First-principles data

Si$_{0.7}$Al$_{0.3}$O$_{1.85}$–single-layer MoS$_{2}$ interface by r²SCAN (remark: a learned potential made the glass; this method failed its lab check) → insulator density 2.286 g/cm^3, relative permittivity of the insulating film at optical frequencies 2.199
cubic ZnGa$_{2}$O$_{4}$(110)/cubic NiAl(110) interface by r²SCAN+rVV10 (remark: an idealized interface; this method failed its lab check) → reciprocal of the frozen-ion interface capacitance per unit area 0.6 m²/F, additional equivalent oxide thickness (EOT) with clamped ions 0.2 Å
orthorhombic TiGe$_{2}$(001)/trigonal SiO$_{2}$(01$\bar{1}$1) interface by r²SCAN+rVV10 (remark: this method failed a lab check: work of separation) → ideal work of separation (W$_{sep}$) 1.18 J/m^2
R3m MoS2(0001) on R-3m RbPrSe2(0001) by r²SCAN+rVV10 → ideal work of separation (W$_{sep}$) 0.31 J/m^2, minimum atom–atom distance between film and substrate 3.39 Å, interfacial dipole energy 2.99 eV
L21 Co$_{2}$FeAl(100)/defect chalcopyrite ZnAl$_{2}$Se$_{4}$(100) interface by r²SCAN+rVV10 → minimum atom–atom distance between film and substrate 2.26 Å, interfacial dipole energy -1.65 eV
AuZn/AlN(000$\bar{1}$) interface by r²SCAN with HSE06 band edges (remark: this method failed its lab check) → n-type Schottky barrier height 3.25 eV, p-type Schottky barrier height 2.36 eV
Hf$_{0.3}$Si$_{0.7}$O$_{2}$–Ga$_{2}$AsP interface by r²SCAN with hybrid band edges (remark: a learned potential made the glass; this method failed its lab check) → barrier height for electrons going from the semiconductor to the insulator 2.829 eV, barrier height for holes going from the semiconductor to the insulator 3.803 eV
GaP$_{0.1875}$As$_{0.8125}$/Al$_{0.875}$In$_{0.125}$As interface on GaAs(001) by HSE06+SOC → barrier height for electrons going from the first layer to the second layer 0.046 eV, barrier height for holes going from the first layer to the second layer 0.363 eV, calculated band gap of the first layer 1.459 eV, calculated band gap of the second layer 1.869 eV
PtSn$_{2}$/6H-SiC(000$\bar{1}$) interface by r²SCAN → interface energy E$_{int}$ 1.48 J/m^2
Si$_{0.6}$Y$_{0.4}$O$_{1.8}$–single-layer MoSe$_{2}$ interface by r²SCAN with hybrid band edges (remark: a learned potential made the glass; this method failed its lab check) → barrier height for electrons going from the semiconductor to the insulator 2.46 eV, barrier height for holes going from the semiconductor to the insulator 3.351 eV
trigonal SiO$_{2}$(10$\bar{1}$0)/hexagonal Ru(0001) interface by r²SCAN+rVV10 (remark: an idealized interface; this method failed its lab check) → reciprocal of the frozen-ion interface capacitance per unit area -3.1 m²/F, additional equivalent oxide thickness (EOT) with clamped ions -1.1 Å
MnSi/Si(001) interface, with interfacial Ge by r²SCAN with HSE06 band edges (remark: this method failed its lab check) → n-type Schottky barrier height 0.53 eV, p-type Schottky barrier height 0.59 eV
W(110)/CaTiO$_{3}$(001) by r²SCAN+rVV10 with HSE06 band edges → n-type Schottky barrier height 0.07 eV
P63/mmc InGaO3(0001) on Fd-3m MgAl2O4(111) by r²SCAN+rVV10 → ideal work of separation (W$_{sep}$) 2.23 J/m^2, minimum atom–atom distance between film and substrate 1.70 Å, interfacial dipole energy 1.18 eV
amorphous BeMgO2 on GaN by dielectric-dependent PBE0 (remark: a learned potential made the glass) → calculated gate dielectric bandgap 6.920 eV
cubic MgSe(100)/pyrite-type PtAs$_{2}$(100) interface by r²SCAN+rVV10 → ideal work of separation (W$_{sep}$) 0.53 J/m^2, minimum atom–atom distance between film and substrate 2.47 Å, interfacial dipole energy -1.20 eV